{"compound": "HfAl2", "space_group": "#227", "system": "no spin", "method": "r2SCAN", "mass density [g/cm3]": 7.52, "cohesive energy E_c [eV per atom]": 5.02, "density of states at the Fermi energy [per eV per atom]": 0.227, "experiment": "HfAl2 (P63/mmc): density 7.532 g/cm³ (X-ray)"}
{"compound": "Zr2TiTe4", "space_group": "#12", "method": "r2SCAN+rVV10", "mass density [g/cm3]": 6.66, "energy above the lowest-energy combination of other phases [meV/atom]": -1, "cohesive energy E_c [eV per atom]": 4.86, "density of states at the Fermi energy [per eV per atom]": 0.51}
{"compound": "Na6HgBi5", "space_group": "#65", "method": "r2SCAN+rVV10", "mass density [g/cm3]": 7.04, "energy above the lowest-energy combination of other phases [meV/atom]": 19, "cohesive energy E_c [eV per atom]": 2.05, "density of states at the Fermi energy [per eV per atom]": 0.35}
{"compound": "Bi2In3GaS9", "space_group": "#11", "system": "no spin", "method": "r2SCAN+rVV10", "mass density [g/cm3]": 5.30, "cohesive energy E_c [eV per atom]": 3.59}
{"compound": "Ba8Zn7Tc(CO3)8F16", "space_group": "#6", "method": "r2SCAN", "mass density [g/cm3]": 5.02, "energy above the lowest-energy combination of other phases [meV/atom]": 47, "cohesive energy E_c [eV per atom]": 5.26}
{"compound": "Ba8Ta7WO16N8", "space_group": "#99", "method": "r2SCAN", "mass density [g/cm3]": 8.55, "energy above the lowest-energy combination of other phases [meV/atom]": 57, "cohesive energy E_c [eV per atom]": 6.64}
{"compound": "CaRh4Ge6", "space_group": "I-42m", "method": "r2SCAN", "mass density [g/cm3]": 7.66, "energy above the lowest-energy combination of other phases [meV/atom]": 22, "cohesive energy E_c [eV per atom]": 4.86, "density of states at the Fermi energy [per eV per atom]": 0.17}
{"compound": "TaOs3", "space_group": "Pm-3m", "method": "r2SCAN", "mass density [g/cm3]": 20.94, "energy above the lowest-energy combination of other phases [meV/atom]": 45, "cohesive energy E_c [eV per atom]": 8.23, "density of states at the Fermi energy [per eV per atom]": 0.97}
{"compound": "nitryl hexafluoroantimonate", "space_group": "#65", "method": "optB86b-vdW", "mass density [g/cm3]": 3.40, "energy above the lowest-energy combination of other phases [meV/atom]": -79}
{"compound": "Zr2V4H", "space_group": "Cm", "system": "no spin", "method": "r2SCAN", "mass density [g/cm3]": 6.33, "cohesive energy E_c [eV per atom]": 4.68, "density of states at the Fermi energy [per eV per atom]": 1.652}
{"compound": "titania(B)", "method": "r2SCAN+rVV10", "mass density [g/cm3]": 3.74, "energy above the lowest-energy combination of other phases [meV/atom]": 13, "cohesive energy E_c [eV per atom]": 6.90, "experiment": "density 3.73 g/cm³ (TiO2(B), monoclinic); TiO2 (phase not stated): cohesive energy 458 kcal/mol (experimental atomization energy)"}
{"compound": "TaPd3Pt4", "space_group": "#139", "method": "r2SCAN", "mass density [g/cm3]": 17.35, "energy above the lowest-energy combination of other phases [meV/atom]": 3, "cohesive energy E_c [eV per atom]": 5.81, "density of states at the Fermi energy [per eV per atom]": 0.61}
{"compound": "In2V2O7", "space_group": "#62", "method": "r2SCAN+U", "mass density [g/cm3]": 6.15, "energy above the lowest-energy combination of other phases [meV/atom]": 45}
{"compound": "Ca2ZnAs2", "space_group": "#36", "method": "r2SCAN", "mass density [g/cm3]": 4.14, "energy above the lowest-energy combination of other phases [meV/atom]": -69, "cohesive energy E_c [eV per atom]": 3.44}
{"compound": "Mg31MnO32", "space_group": "#221", "method": "r2SCAN0", "mass density [g/cm3]": 3.74, "energy above the lowest-energy combination of other phases [meV/atom]": 3}
{"compound": "Dy4InSe3", "space_group": "I4/mmm", "method": "r2SCAN+rVV10", "mass density [g/cm3]": 8.37, "energy above the lowest-energy combination of other phases [meV/atom]": -6, "density of states at the Fermi energy [per eV per atom]": 0.24}